{"compound": "spinel magnesium thioaluminate", "system": "wavelength: 248, thickness: 2000, diameter: 50, bias: 3, gap: HSE06, bands: semilocal", "method": "a photodiode's simulation (drift-diffusion, with HSE06's gap and AMSET on r2SCAN's bands)", "photodiode f_3dB [GHz]": 7.01, "QE (λ = 248 nm) [%]": 100, "bandwidth-efficiency product [GHz]": 7.01, "J_sat [A/cm²]": 467.4}
{"compound": "Hg4ZnAs2Br4", "space_group": "I-4", "system": "wavelength: 355, thickness: 2000, diameter: 80, bias: 5, gap: HSE06, bands: semilocal", "method": "a photodiode's simulation (drift-diffusion, with HSE06's gap and AMSET on r2SCAN's bands)", "remark": "without piezoelectric scattering", "photodiode f_3dB [GHz]": 2.21, "bandwidth-efficiency product [GHz]": 2.21, "J_sat [A/cm²]": 202.6}
{"compound": "CsGeCl3", "space_group": "P21/c", "method": "a photodiode's simulation (drift-diffusion, with HSE06's gap and AMSET on r2SCAN's bands)", "remark": "for evenly absorbed light, since the calculation absorbs none", "photodiode f_3dB [GHz]": 3.29, "J_sat [A/cm²]": 1237.3}
{"compound": "Sr₂Ca₂Bi₃PaO₁₂", "space_group": "P1, No. 1", "system": "wavelength: 580, thickness: 600, diameter: 10, bias: 0.5, gap: HSE06, bands: semilocal", "method": "a photodiode's simulation (drift-diffusion, with HSE06's gap and AMSET on r2SCAN's bands)", "photodiode f_3dB [GHz]": 8.60, "QE (λ = 580 nm) [%]": 100, "bandwidth-efficiency product [GHz]": 8.59, "J_sat [A/cm²]": 2579.5}
{"compound": "MgSnSbAs", "space_group": "I212121", "system": "wavelength: 850, thickness: 1000, diameter: 20, bias: 1, gap: HSE06, bands: hse06", "method": "a photodiode's simulation (drift-diffusion, with HSE06's gap and carriers and r2SCAN's spectrum)", "photodiode f_3dB [GHz]": 36.71, "QE (λ = 850 nm) [%]": 98, "bandwidth-efficiency product [GHz]": 36.10, "J_sat [A/cm²]": 2825.5}
{"compound": "GeAs₄Se₈", "space_group": "F-43m, No. 216", "method": "a photodiode's simulation (drift-diffusion, with HSE06's gap and carriers and r2SCAN+rVV10's spectrum)", "photodiode f_3dB [GHz]": 15.14, "bandwidth-efficiency product [GHz]": 9.11, "J_sat [A/cm²]": 11126.1, "QE (λ = 850 nm) [%]": 60}
{"compound": "calcium orthostannate", "space_group": "Pbam, No. 55", "system": "wavelength: 193, thickness: 2000, diameter: 80, bias: 5, gap: HSE06, bands: semilocal", "method": "a photodiode's simulation (drift-diffusion, with HSE06's gap and AMSET on r2SCAN's bands)", "photodiode f_3dB [GHz]": 6.35, "QE (λ = 193 nm) [%]": 100, "bandwidth-efficiency product [GHz]": 6.35, "J_sat [A/cm²]": 575.4}
{"compound": "ZnGaAlO4", "space_group": "Imma", "system": "wavelength: 213, thickness: 1000, diameter: 30, bias: 2, gap: HSE06, bands: semilocal", "method": "a photodiode's simulation (drift-diffusion, with HSE06's gap and AMSET on r2SCAN's bands)", "photodiode f_3dB [GHz]": 29.91, "QE (λ = 213 nm) [%]": 100, "bandwidth-efficiency product [GHz]": 29.91, "J_sat [A/cm²]": 4636.5}
{"compound": "PbSn7O16", "space_group": "Cmmm", "method": "a photodiode's simulation (drift-diffusion, with HSE06's gap and AMSET on r2SCAN's bands)", "photodiode f_3dB [GHz]": 9.96, "bandwidth-efficiency product [GHz]": 9.96, "J_sat [A/cm²]": 652.1, "QE (λ = 355 nm) [%]": 100}
{"compound": "MgAl₂Se₄", "space_group": "R-3m, No. 166", "method": "a photodiode's simulation (drift-diffusion, with HSE06's gap and AMSET on r2SCAN's bands)", "photodiode f_3dB [GHz]": 4.24, "bandwidth-efficiency product [GHz]": 4.05, "J_sat [A/cm²]": 381.1, "QE (λ = 355 nm) [%]": 95}
{"compound": "Rb₂PbCdBr₄Cl₂", "space_group": "P2₁/c, No. 14", "system": "wavelength: 266, thickness: 1200, diameter: 40, bias: 3, gap: HSE06, bands: semilocal", "method": "a photodiode's simulation (drift-diffusion, with HSE06's gap and AMSET on r2SCAN's bands)", "photodiode f_3dB [GHz]": 1.54, "QE (λ = 266 nm) [%]": 100, "bandwidth-efficiency product [GHz]": 1.54, "J_sat [A/cm²]": 160.0}
{"compound": "scheelite-type NaIO4", "space_group": "I41/a", "system": "wavelength: 248, thickness: 2000, diameter: 80, bias: 5, gap: HSE06, bands: semilocal", "method": "a photodiode's simulation (drift-diffusion, with HSE06's gap and AMSET on r2SCAN's bands)", "photodiode f_3dB [GHz]": 1.60, "QE (λ = 248 nm) [%]": 100, "bandwidth-efficiency product [GHz]": 1.60, "J_sat [A/cm²]": 99.5}